Calculated properties

r2SCAN on r2SCAN+rVV10 geometries run on pristine monoclinic HfO₂(001), surface O atom (bonded to 2 Hf, and to Mo of the adsorbate; 0.5 Å above the adsorbate-free surface's top heavy atom) beside reacted MoF6 (split into F4Mo (on Hf and O) and 2 × F (on Hf)), adsorbed at a surface density of 0.95 × 10¹⁴ per cm² (remark: the surface is metastable, as it has a lower form; other products may be lower) finished: Bader effective charge of oxygen in the ground state = -1.00 e
DFT-PBEsol run on Si_Ru in a Ru(0001)/amorphous Al₂O₃/Ru(0001) structure, site in the electrode's interface layer (interface 1), CN(O) = 1, CN(Ru) = 9, 10.5×10¹³ cm⁻² (remark: one site in one model; only its sign was checked against measurements) finished: electron injection barrier shift (positive = EWF increase) = -0.08 eV
ωB97M-V/SMD//B3LYP-D4 with no outer waters run on aqueous conversion of [Ru(NH3)6(H2O)]⁴⁺ (capped trigonal prismatic, singlet) to [Ru(NH3)6]⁴⁺ (octahedral, triplet), balancing H2O in the liquid state (remark: not checked against measurements) finished: Gibbs energy change under standard-state conditions at 25 °C = 14.3 kJ mol⁻¹
r2SCAN+rVV10 run on tetragonal PbTiO₃(001) film (space group P4mm) between two short-circuited SrO-terminated SrRuO₃(001) electrodes, 17 cation planes thick, ending in TiO2, cubic perovskite SrRuO3 strained to fit the film, abrupt single-domain model, with Nb in place of all the outermost cations at its top interface, polarized away from the top interface, reached by spontaneous reversal from the opposite polarity (remark: not checked against measurements; sensitive to the k-mesh; carriers spilled into the film in r2SCAN+rVV10, so barriers and fields reflect a pinned band edge, not the interface) finished: out-of-plane E-field in the film (negative if depolarizing) = -1.9 MV/cm
DFT-r2SCAN run on phosphorus interstitial in amorphous TiB₂, relaxation started from the biggest holes in the network, averaged over sites (remark: this method missed its lab check; a learned potential made the glass; the glass settled further at some sites; single hops understate the barrier to diffusion) finished: min E_m (single hop) = 1.68 eV
HSE06 on r2SCAN geometries run on amorphous In-Ga oxide (In:Ga = 2:1), O atom (bonded to 2 In and 1 Ga at 1.84 to 2.18 Å), defect-free, quenched sample 6 (remark: such values missed their lab check; a learned potential made the glass; the sign means little, as η is near 1) finished: ¹⁷O quadrupolar coupling constant C_Q = -4.06 MHz
DFT-HSE06 run on orthorhombic silicon carbodiimide nitride (Aea2), Feᵢ center (remark: a lower state may be missing; a charge may not be stable; the carriers may be the host's own; this method missed its lab check) finished: lower end of the stable charge-state range = -3 e
r2SCAN+rVV10//rev-vdW-DF2 run on Si₂H₆* → 2SiH₃* step on Si-terminated TaSi₂(101̄2) + 11.8 Si/nm², surface cell area 1.53 nm² (remark: not checked against measurements) finished: ΔE_rxn (species adsorbed separately) = -1.65 eV
PBEsol on rescaled r2SCAN geometries run on orthorhombic titanium disilicide (Fddd), freestanding 0.87-nm-thick (111)-oriented thin film, a < b < c setting, 14 atomic layers, Si-terminated on both faces with the cut 0.28 Å above the next Si layer, ordered F adlayer of 4.4 atoms/nm² on the top face (remark: this method missed its lab check on elements' work functions) finished: mean work function φ (upper and lower surfaces) = 5.09 eV
HSE06 on r2SCAN geometries run on hexagonal GaN (P63mc) with Sn substituting for 2.78% of the N atoms (1.2×10²¹ cm⁻³), neutral dopants arranged periodically, fixed undoped r2SCAN cell, without spin-orbit interaction (remark: not checked against measurements) finished: calculated average energy of the lowest minority-spin dopant band in the gap above the VB edge = 1.54 eV, calculated minimum energy of the lowest spin-minority impurity band in the band gap, measured from the valence band maximum = 1.48 eV, calculated upper band edge of the lowest minority-channel dopant band within the bandgap, referenced to the VBM = 1.56 eV, occupied fraction of the lowest minority-spin defect band inside the band gap = 100 %, fraction on Sn of the lowest minority-spin impurity band in the gap = 35 %, weight of the lowest minority-spin in-gap impurity band on the atoms neighboring Sn = 23 %
HISS + one-dimensional multiphonon theory with HSE06 coupling run on beta-Si3N4 (P63/m), O on N's site next to a vacancy of N, on the N site with 3 Si neighbours at a mean 1.73 Å and the N site with 3 Si neighbours at a mean 1.74 Å, net spin 1 μB at charge +1 and 0 μB at charge 0 (remark: one charge is never the lowest (negative U); depends on where the coupling is taken; such values missed their lab check badly, and real capture can be far faster) finished: direct NMP hole capture cross section, 300 K, charge state 0 = 3.6e-19 cm²
r2SCAN ΔSCF run on amorphous In-Ga-Zn-O (In:Ga:Zn = 1:4:1), random atom, non-defective (remark: not checked against measurements; a learned potential made the glass) finished: In 3d chemical shift with respect to the average In 3d binding energy in the defect-free film, highest of 16 sites = 0.64 eV, 1σ spread of the In 3d core-level binding-energy shift over 16 sites = 0.33 eV, In 3d ⟨ΔE_b⟩ over the 6 sites with bonds to 5 O (zero at the mean In binding energy of the film without defects) = -0.01 eV, In 3d ⟨ΔE_b⟩ over the 8 sites with bonds to 6 O (zero at the mean In binding energy of the film without defects) = -0.10 eV, mean O 1s binding energy of 64 sites minus that of all O atoms in the defect-free film = -0.05 eV, minimum ΔE_B(O 1s) over 64 sites, referenced to the mean for O in the defect-free film = -0.99 eV
DFT-HSE06 run on C dangling bond (backed by three C) with added H near the interface of SiO2 on diamond(111), 0.9 Å into the diamond from interface 1 (remark: one site in one model; a lower structure may be missing; not checked against measurements) finished: binding energy (positive if bound) relative to interstitial H 3.0 Å into the diamond (Fermi level at the VBM of diamond) = 5.70 eV, binding energy (positive if bound) relative to interstitial H 3.0 Å into the diamond (Fermi level at mid-gap of diamond) = 7.19 eV, binding energy (positive if bound) relative to interstitial H 3.0 Å into the diamond (Fermi level at the CBM of diamond) = 3.71 eV
HSE06-D3(BJ)//r2SCAN+rVV10 run on Br-Si(111) surface with each top Si atom singly terminated, etch step (*Si)3SiBr + H2O(g) + H2O(g) → (*Si)3Si(OH) + HBr(g) + H2O(g) (H2O replacing Br, with a second H2O as the proton's relay), 1.15 nm² surface cell (remark: r2SCAN+rVV10 missed its lab check on barriers) finished: forward barrier from the adsorbed state = 1.61 eV, barrier height relative to the separated reactants = 1.13 eV, reverse activation energy relative to the adsorbed products = 1.64 eV
DFT-r2SCAN run on amorphous Ga-Zn oxide (Ga:Zn = 5:1), O atom (bonded to 3 Ga; 2.56 Å from the defect) at interstitial H (charge -1; as H on metal; nearest metals Ga at 1.5 Å, Ga at 2.7 Å, Ga at 2.8 Å, Ga at 3.2 Å and Zn at 3.4 Å) (remark: such values missed their lab check; a learned potential made the glass; usually not the lowest form at this charge) finished: ¹⁷O quadrupolar coupling constant C_Q = 6.88 MHz, EFG asymmetry parameter η = 0.26
DFT-PBEsol run on RuAl (Pm-3m), randomly placed Sn atoms on Al sites, 25.0 per 100 lattice sites, or 50% of the Al sites finished: typical Al–Al nearest-neighbor distance = 3.01 Å, typical separation of Al from its nearest Sn neighbour = 3.06 Å, typical separation of Al from its nearest Ru neighbour = 2.60 Å, typical Sn–Sn nearest-neighbor distance = 3.11 Å, typical separation of Sn from its nearest Ru neighbour = 2.65 Å, typical Ru–Ru nearest-neighbor distance = 3.03 Å
ωB97X-D3(BJ) run on the gas-phase reaction Mo(N(CH3)2)4 + SiH(NH2)3 → MoH(N(CH3)2)3 + Si(NH2)3(N(CH3)2), second reactant: a molecular model of a hydride on nitride; surface modeled: silicon nitride finished: length of the reacting Mo–N bond in the first reactant = 1.93 Å, Mayer bond order (MBO) of the reactive Mo–N bond in the first reactant = 0.96, Hirshfeld atomic charge on molybdenum in reactant 1 = 0.64 e, d(Si–H) of the reacting bond in the second reactant = 1.49 Å, Mayer's bond order for the reacting silicon-hydrogen bond in the second-listed reactant = 0.95, Hirshfeld charge of the silicon atom in the second reactant = 0.42 e
r2SCAN+rVV10 run on SiBCN (amorphous, 8 at% H, model formula Si₂₈B₂₄N₅₄C₈H₁₀), one NO molecule, at one cell's bottleneck, in a ring of 8 Si, 3 B and 11 N atoms, centred 1.95 Å from the nearest atom of the undisturbed glass, closest contact O to H 2.00 Å (remark: the glass is a bond-switching model; the search can miss sites where the gas takes an electron or reacts; for the intact gas, which may also react with the glass) finished: hopping distance for the barrier crossing = 6.1 Å, maximum displacement of any glass atom between the initial and final states of the hop = 0.1 Å, E_m of that single hop from its higher-energy site (coarser settings) = 1.08 eV, barrier height of that single hop above the lower of its two minima, at coarser numerical settings = 1.19 eV
B2GP-PLYP-D3(BJ)//ωB97X-D3(BJ) run on gas-phase dissociative electron attachment e⁻ + SeMe(NEt2) → SeMe⁻ + NEt2 (remark: not checked against measurements) finished: minimum energy thermochemically required for the reaction at 0 K = 0.34 eV
RPBE run on molybdenum grain-boundary diffusion along the CSL Σ5 (210)[001] symmetric tilt boundary in face-centred cubic iridium (remark: the same calculation in r2SCAN missed its lab check) finished: Mo–V pair migration energy along [001] (Ir sites) = 1.55 eV, Mo–V pair migration energy along [12̄0] (Ir sites) = 1.89 eV, E_m(Mo_i) along [001], interstitial or interstitialcy = 1.39 eV, E_m(Mo_i) along [12̄0], interstitial or interstitialcy = 1.68 eV
ωB97M-V/SMD//B3LYP-D4 run on aqueous Cd(OH)(H₂O)₂-TeH + HBr reaction (Cd–Te cleavage, CdTe cluster model), pathway with the new ligand coordinating to the metal first, 3 additional explicit waters, preformed etchant complex at 1 mol/L (remark: this method missed its lab check; the metal has fewer neighbors than in many solids, so may react far more easily than its film; the metal may hold too few waters; ωB97M-V's barriers on metals are below measured ones) finished: Gibbs energy of activation at 25 °C taken as the largest increase from the reactants or any preceding minimum = 48.8 kJ mol⁻¹, base-10 logarithm of the per-bond Eyring rate in s⁻¹ at 25 °C and a pre-associated etchant concentration of 1 mol L⁻¹ = 4.2
PBEsol on HSE06 geometries run on zinc blende gallium monoarsenide, Pt_Ga center, charge -2, spin 1/2, about Cs symmetry, nucleus: As with 4 Ga at 2.45 to 2.48 Å, 6.26 Å from the atom with the most spin, mean of 2 alike finished: arsenic-75 quadrupolar coupling constant C_Q = -9.68 MHz, atomic spin population (Voronoi partitioning) = 0.027 electrons
r2SCAN+rVV10 run on fluorinated anatase TiO2(101), with 5.2 terminal F and 5.2 bridging F per nm², etch step *TiF + *O + HF(g) + HF(g) → *TiF-F + *O-H + HF(g), where F is shared with Ti (HF splitting its H-F bond over TiF and O, with a second HF as the proton's relay), at a site with one Ti that starts bonded to O at 1.86, O at 1.93, O at 1.93, O at 1.96, O at 2.00 and F at 1.98 Å, 1.16 nm² cell finished: E_HOMO − E_vac of the slab before reaction = -9.69 eV, energy of the lowest unoccupied state of the initial slab, referenced to vacuum = -6.76 eV, highest occupied energy level of the slab relative to vacuum after the reaction step and removal of any gaseous product = -9.56 eV, lowest unoccupied energy level of the slab relative to vacuum after the reaction step and removal of any gaseous product = -6.63 eV
HSE06//r2SCAN+rVV10 run on initially bare α-quartz SiO2(0001), closed by siloxane bridges, after replacing 2.8 O per nm² by 2 Cl each, reaction O(surface) + 2 HCl(g) → 2 Cl(surface) + H2O(g), 1.44 nm² cell (remark: not checked against measurements; a rebuilt layer, which a real surface needn't reach) finished: average reaction energy from zero to this coverage = -0.21 eV, average reaction energy from 1.4 per nm² to this coverage = -0.53 eV